DFT results

compound  space group  case  method  remark  result
beta-gallium oxide  #12  (C(O)–Zn(Ga)) defect complex, charge 0, spin 1/2, on the Ga site with 4 O at a mean 1.84 Å and the O site with 3 Ga at a mean 1.87 Å, about C1 symmetry, nucleus: Ga with 4 O at 1.80 to 2.00 Å, 2.8 Å from the atom with the most spin  PBEsol on HSE06 geometries  -  nuclear quadrupole coupling constant (NQCC) of gallium-69 48.0 MHz; spin density integrated over the atom's Voronoi cell 0.015 electrons
wurtzite GaN  P63mc  Al on Ga's site next to Mn on Ga's site, charge 0, spin 2, about Cs symmetry, nucleus: Ga with 4 N at 1.95 Å, 3.18 Å from the atom with the most spin, mean of 2 alike  r²SCAN on HSE06 geometries  the sign means little, as η is near 1  nuclear quadrupole coupling constant (NQCC) of gallium-69 -2.14 MHz
cubic magnesium oxide (MgO)  #225  (Ga(Mg)–Ti(Mg)) defect complex, charge 0, spin 1/2, about C2v symmetry, nucleus: Ga with 4 O at 2.08 to 2.24 Å, part of the defect, 2.62 Å from the atom with the most spin  r²SCAN on HSE06 geometries  this charge is never the stable one  nuclear quadrupole coupling constant (NQCC) of gallium-69 -32.6 MHz; spin density integrated over the atom's Voronoi cell -0.052 electrons
monoclinic zirconia  -  Ga(Zr), charge +2, spin 3/2, about C1 symmetry, nucleus: Ga with 5 O at 1.87 to 2.17 Å, part of the defect, 2.17 Å from the atom with the most spin  DD-PBE0 on HSE06 geometries  a lower, rearranged state exists  nuclear quadrupole coupling constant (NQCC) of gallium-69 -25.9 MHz; spin density integrated over the atom's Voronoi cell -0.011 electrons
cassiterite (tin dioxide)  -  (Ga(Sn)–Ga(Sn)) defect complex, charge -1, spin 1/2, about Cs symmetry, nucleus: Ga with 6 O at 1.94 to 2.17 Å, part of the defect, 2.17 Å from the atom with the most spin  DD-PBE0 on HSE06 geometries  -  nuclear quadrupole coupling constant (NQCC) of gallium-69 12.1 MHz; spin density integrated over the atom's Voronoi cell -0.006 electrons